Calculated properties

With DFT-PBEsol, we obtain for H_O (6-fold site) in trigonal Ba3SrNb2O9 (P-3m1, no. 164) (substituted fraction x = 1/18) a substitution energy of 4.65 eV.
Calculations on Y_Th in tetragonal ThCuAsO (P4/nmm, no. 129) (substituted fraction x = 1/8) with BEEF-vdW (remark: doubtful: it includes the strain energy of another functional's geometry) yield a substitution energy of 0.47 eV.
With r2SCAN-L, we obtain for Te_P (9-fold site) in hexagonal MgCo6P4 (P-6m2, no. 187) (substituted fraction x = 1/12) (remark: doubtful: it includes the strain energy of another functional's geometry) a substitution energy of 3.38 eV.
Calculations on W_Ti in cubic Ti6Al2O (Fm-3m, no. 225) (substituted fraction x = 1/24) with PET-MAD-S 1.6 (machine-learned potential) yield a substitution energy of 0.94 eV.
Calculations on Co_Sn in hexagonal Ti2Sn (P63/mmc, no. 194) (substituted fraction x = 1/12) with DFT-HSE06 (remark: doubtful: it includes the strain energy of another functional's geometry) yield a substitution energy of 1.69 eV.
Calculations on V substituting for Ta (site 1 of 3) in Ta6MoC7 (C2/m) (1 in 18) with r2SCAN+SOC (remark: doubtful: it includes the strain energy of another functional's geometry) yield a substitution energy of 0.39 eV.
With r2SCAN+SOC, we obtain for Li_In in TiAl3-type Pd3In (I4/mmm, no. 139) (substituted fraction x = 1/8) (remark: doubtful) a substitution energy of 1.28 eV.
Calculations on Nb substituting for Ti in TiPtSi (Pnma) (1 in 8) with DFT-r2SCAN yield a substitution energy of 0.61 eV.
With DFT-HSE06, we obtain for Ba_Sr in monoclinic Sr2Ca2Au (C2/m, no. 12) (substituted fraction x = 1/12) (remark: doubtful: the cells may differ in a second way, such as a distortion that only some of them made, so their differences needn't come from the stated change) a substitution energy of 0.02 eV.
Calculations on Pb substituting for Ga in Cu7GaSi2 (I4/mmm) (1 in 5) with DFT-r2SCAN yield a substitution energy of 0.98 eV.
Calculations on Lu_Ti in Cu3Au-type TiIr3 (substituted fraction x = 1/8) with SG4 yield a substitution energy of 1.31 eV.
Calculations on Rh substituting for Zr in rock-salt ZrC (Fm-3m) (1 in 16) with DFT (LDA) (remark: doubtful: it includes the strain energy of another functional's geometry) yield a substitution energy of 4.61 eV.